Computed values

- aqueous oxidation of the Si-Si bond of SiH(OSiH3)2-SiH3 (a cluster model of silicon's native oxide) by HO2⁻, stepwise oxidation mechanism, 3 additional explicit waters, etchant concentration 1 mol/L: PBE0-D3(BJ)/SMD//B3LYP-D4 (remark: this method missed its lab check; no saddle was found, so a constrained structure stands in for it; in ωB97M-V/SMD it lies below a neighboring minimum, so is no barrier from that side) Gibbs energy of the first transition state relative to the separated reactants (Si-O forms, 25 °C) 23.9 kJ/mol
- substitutional N at the O site in a-InGaZnO with In:Ga:Zn = 4:1:1, first shell of the O site before the defect is introduced: Zn at 2.02 Å, In at 2.16, 2.16 and 2.39 Å: HSE06 hybrid DFT (remark: a learned potential made the glass; not checked against measurements, and a related check on crystals missed; one site in one model) transition level above valence band (+1/-1) 1.48 eV
- bare (111)-oriented Cu2O surface, ordered monolayer of the thiol C8H18S (R-SH → RS* + H*, R = octyl, H* on a surface anion), 3.23 × 10¹⁴ molecules/cm², 1 per cell: BEEF-vdW on rev-vdW-DF2 geometries (remark: this kind of calculation missed its lab check; such changes were mostly too negative; a non-stoichiometric surface may be more stable; includes a rearrangement of the surface) change in work function on coating (the step in the vacuum level, with no band bending) -1.19 eV
- amorphous Si3N4, surface groups: 4.3 NH2/nm² + 4.3 NH/nm², (dimethylamino)dimethyl(3,3,3-trifluoropropyl)silane adsorbed, cell footprint 1.16 nm², gas pressure set to 10 Pa: transition-state theory on HSE06-D3(BJ)//r²SCAN+rVV10 (remark: not checked against measurements; one patch of a glass that a learned potential made; the slab has a lower form) log10 of the equilibrium fractional coverage by the intact molecule, ignoring reactions (250 °C) -6.9
- amorphous HfO2 with 6.7×10¹⁴ OH/cm², reaction HfCp2Cl2 → HfC10H10Cl* + Cl* (HfCp2Cl2 = dichlorobis(cyclopentadienyl)hafnium), cell footprint 1.19 nm², gas pressure set to 10 Pa: transition-state theory on rev-vdW-DF2//r²SCAN+rVV10 (remark: this method missed its lab check on sticking probabilities; one patch of a glass that a learned potential made; the product can fall back, so it assumes a further step that takes 1 s; the saddle covers only part of the step; with estimated vibrations) log10 of the net rate per site in s⁻¹, ignoring competing reactions (150 °C) -2.3, log10 of the net rate per site in s⁻¹, ignoring competing reactions (250 °C) -3.8, log10 of the net rate per site in s⁻¹, ignoring competing reactions (350 °C) -5.6, log10 of the net rate per site in s⁻¹, ignoring competing reactions (450 °C) -6.9
- surface formed by adsorbing H atoms on bare amorphous InGaZnO4 at an areal density of 12.0 nm⁻², cell area 1.16 nm²: r²SCAN+rVV10 (remark: a rebuilt layer, which a real surface needn't reach; from a provisional projection; one patch of a glass that a learned potential made) mean ICOHP of the intact back bonds to O before the modification (lifted surface Ga bonded to 1 H of the added atoms) -6.46 eV, mean ICOHP of the intact back bonds to O after the modification (lifted surface Ga bonded to 1 H of the added atoms) -5.47 eV
- Cl substituting for Si at the Σ9 (221)[1-10] symmetric tilt grain boundary in fluorite CoSi2, substitutional at the most open Si site, one solute per 1.27 nm²: r2SCAN meta-GGA (remark: not checked against measurements) segregation energy from a substitutional site in bulk CoSi2 (negative if bound) -0.58 eV
- SiHF2* dissociation to SiF2* + H* on Si-terminated RhSi(011), a MnP-type structure indexed with b < a < c: rev-vdW-DF2 (remark: not checked against measurements) reaction energy (each species adsorbed separately) -0.21 eV
- perovskite SrTiO3 with 3 Ba for Sr in 4 formula units, lowest arrangement found, (001) film clamped to the lattice of LaNiO3, space group P4mm: r²SCAN+rVV10 (remark: not checked against measurements; for one orientation of the dopants) strain energy relative to the stress-free cell 177.3 meV per formula unit, mean in-plane stress (positive if tensile) -10.8 GPa, imposed biaxial strain (positive if tensile) -4.33 %
- gaseous AlI, partial pressure 10 Pa in 100 Pa of N2: unimolecular rate theory on ωB97M-V//PBE0-D3(BJ) (remark: this method missed its lab check on main-group rates) log10 of an upper bound on the total one-step unimolecular decomposition rate in s⁻¹ (100 °C) -42.3, log10 of an upper bound on the total one-step unimolecular decomposition rate in s⁻¹ (200 °C) -32.0, log10 of an upper bound on the total one-step unimolecular decomposition rate in s⁻¹ (300 °C) -25.2, log10 of an upper bound on the total one-step unimolecular decomposition rate in s⁻¹ (400 °C) -20.5
- reaction [Co(H2O)6]²⁺ ⇌ [Co(OH)(H2O)5]⁺ + H⁺ in aqueous solution: ωB97M-V/C-PCM//B3LYP-D4 with no outer waters and a literature proton hydration energy (remark: the same calculation in ωB97M-V/SMD missed its lab check) pKa at 25 °C 6.7
- isolated system of one neutral sulfur atom and one neutral cadmium atom, lowest state identified, atoms colliding head-on, vs. initial relative kinetic energy: scalar-relativistic Hartree-Fock (remark: not checked against measurements) distance of closest approach (at 1 eV) 2.018 Å, distance of closest approach (at 3 eV) 1.844 Å, distance of closest approach (at 10 eV) 1.589 Å, distance of closest approach (at 30 eV) 1.323 Å, distance of closest approach (at 100 eV) 1.030 Å, distance of closest approach (at 300 eV) 0.801 Å